r2SCAN meta-GGA gives Ga2CuNb in No. 123 a relative change in cell parameter a (%) for a relative volume change of 1% of 0.35 and a Δc/c0 in percent at a ΔV/V0 of 1% of 0.30. r2SCAN meta-GGA gives Ga7S10 in No. 155 a relative change in cell parameter a (%) for a relative volume change of 1% of 0.39 and a Δc/c0 in percent at a ΔV/V0 of 1% of 0.22. r2SCAN meta-GGA predicts that Ge2ON2 in Cmc21 has a relative change in cell parameter a (%) for a relative volume change of 1% of 0.32, a percent change in lattice parameter b per 1% change in volume of 0.42 and a Δc/c0 in percent at a ΔV/V0 of 1% of 0.27. r2SCAN meta-GGA predicts that Sn4Sr in No. 63 has a relative change in cell parameter a (%) for a relative volume change of 1% of 0.20, a percent change in lattice parameter b per 1% change in volume of 0.37 and a Δc/c0 in percent at a ΔV/V0 of 1% of 0.42. r2SCAN meta-GGA gives W3Ti in No. 123 a relative change in cell parameter a (%) for a relative volume change of 1% of 0.35 and a Δc/c0 in percent at a ΔV/V0 of 1% of 0.30. r2SCAN meta-GGA predicts that Rh2BaGe2 in No. 139 has a relative change in cell parameter a (%) for a relative volume change of 1% of 0.12 and a Δc/c0 in percent at a ΔV/V0 of 1% of 0.77. r2SCAN meta-GGA gives Ti3Si in No. 86 a relative change in cell parameter a (%) for a relative volume change of 1% of 0.32 and a Δc/c0 in percent at a ΔV/V0 of 1% of 0.35. r2SCAN meta-GGA predicts that Ti2ZrN4 in No. 63 has a relative change in cell parameter a (%) for a relative volume change of 1% of 0.27, a percent change in lattice parameter b per 1% change in volume of 0.30 and a Δc/c0 in percent at a ΔV/V0 of 1% of 0.43. r2SCAN meta-GGA predicts that Al2Y4O9 in No. 14 has a relative change in cell parameter a (%) for a relative volume change of 1% of 0.34, a percent change in lattice parameter b per 1% change in volume of 0.32 and a Δc/c0 in percent at a ΔV/V0 of 1% of 0.35. r2SCAN meta-GGA predicts that Mo5B2P in No. 140 has a relative change in cell parameter a (%) for a relative volume change of 1% of 0.30 and a Δc/c0 in percent at a ΔV/V0 of 1% of 0.41. r2SCAN meta-GGA predicts that Ga6Nb10C in No. 162 has a relative change in cell parameter a (%) for a relative volume change of 1% of 0.30 and a Δc/c0 in percent at a ΔV/V0 of 1% of 0.39. r2SCAN+rVV10 gives Na2ZnGe2Se6 in I4/mcm a relative change in cell parameter a (%) for a relative volume change of 1% of 0.41 and a Δc/c0 in percent at a ΔV/V0 of 1% of 0.18.